We ran HSE03 on monoclinic Cs2 Pb1 Sn2 Te4(010) (space group C2/m) (4.4 Å thick film) and found that its calculated E_gap is 1.23 eV.

We ran r2SCAN on a vanadium atom occupying a Ti lattice site in Cu3Au-type TiIr3 (substituted fraction x = 1/8) and found that its cell parameter a is 3.846 Å, its average distance from the impurity site to the 12 nearest atoms is 2.695 Å and its relative change in volume per atom is -0.403 %.

We ran r2SCAN+D3(BJ) on monoclinic Br1 Cl1 I1 Ti1 (space group P21/m) (remark: doubtful: it includes the strain energy of another functional's geometry) and found that its heat of formation is -1.57 eV per atom.

When the neutral Al_Ru defect (8-fold site) in orthorhombic Al4 Cu1 Ru3 (space group Pmmm) (pure-element reservoirs, 32-atom supercell) is calculated with SevenNet-0 (machine-learned potential), the formation enthalpy is -0.02 eV.

When trigonal Ga1 In2 P1 Sb2(11-20) (space group P3m1) (4.4 Å thick film) is calculated with HSEsol, the E_vac − E_CBM is 3.58 eV.

We ran optB88-vdW on Zn substituting for Al in Ti3Cu4Al (space group Pmm2) (1 in 4) (remark: doubtful: it includes the strain energy of another functional's geometry) and found that its substitutional energy is 0.62 eV.

When triclinic Br17 Ca3 Ge3 Na6 Se1 (space group P1) is calculated with r2SCAN+D3(BJ)-ATM, the largest single-site spin moment (m_max) is 0.235 μB.

We ran HISS on hexagonal H1 Lu1 Te1 (space group P-6m2) and found that its calculated E_gap is 2.43 eV.